{"formula": "Tm2PtO2S2Cl2", "sg": "P-3m1, No. 164", "xc": "HSE06 hybrid DFT", "remark": "4f levels left out", "calculated band gap [eV]": 2.38}
{"formula": "KBa2NH2", "sg": "P-3m1", "xc": "HSE06 hybrid DFT", "calculated band gap [eV]": 2.19}
{"formula": "Dion–Jacobson CsBa2Ta3O10", "xc": "HSE06 hybrid DFT", "calculated band gap [eV]": 3.50}
{"formula": "LiSr2MnH6", "sg": "Fm-3m", "xc": "r2SCANh", "calculated band gap [eV]": 2.83}